Calculated properties

PBEsol run on Ga₂MnO₄ (110) surface in C2/m, 5.7 Å thin film (remark: not the ground state) finished: E_vac − E_CBM = 4.08 eV
HSE06 run on 4H-Ge (10-11) surface, H-terminated 7.6 Å slab finished: E_vac − E_CBM = 3.18 eV
revTPSS run on Bi₂S₂Se (100) surface in Immm, 12.2 Å thin film finished: E_vac − E_CBM = 3.76 eV
PBEsol run on KNaZnSe2 in C2/c, (001) surface, 8.1 Å film finished: E_vac − E_CBM = 2.71 eV
r²SCAN run on VRbO₃ (010) surface in Pbcm, 5.7 Å thin film finished: E_vac − E_CBM = 3.07 eV
TM run on InHBr (110) surface in C2/m, 12.7 Å thin film (remark: doubtful: the cells may differ in a second way, such as a distortion that only some of them made, so their differences needn't come from the stated change) finished: E_vac − E_CBM = 3.12 eV
HISS run on CsBH₄ (001) surface in F-43m, 10.8 Å thin film finished: E_vac − E_CBM = 0.61 eV
PBEsol run on MgSr₂S₃ (10-10) surface in P-3m1, 7.0 Å thin film finished: E_vac − E_CBM = 2.66 eV
BEEF-vdW run on Zn₄SSe₃ (010) surface in Cm, 7.9 Å thin film finished: E_vac − E_CBM = 4.04 eV
HSE06 run on AgScP₂Se₆, Te-on-Se substitution in a sheet, 1/18 substitution finished: E_vac − E_CBM = 3.64 eV
LDA run on PtS2 in R-3m, sheet, 3 layers finished: E_vac − E_CBM = 5.00 eV
HSE06 run on HgAg₂GeS₂Se₂ (110) surface in Fmm2, 11.5 Å thin film finished: E_vac − E_CBM = 4.92 eV
SCAN+rVV10 run on AuBa₂O₂Br (11-20) surface in R-3m, 4.3 Å thin film finished: E_vac − E_CBM = 1.03 eV
r2SCAN+SOC run on InGeS3, Te substituting for S in a sheet, 16.7% Te (remark: doubtful) finished: E_vac − E_CBM = 4.56 eV
LDA run on Sn₃GeSi₂ (010) surface in Cm, H-terminated 6.4 Å slab finished: E_vac − E_CBM = 3.38 eV
r2SCAN+rVV10 run on WSnCdO₆ (100) surface in P4₂nm, 9.7 Å thin film finished: E_vac − E_CBM = 5.19 eV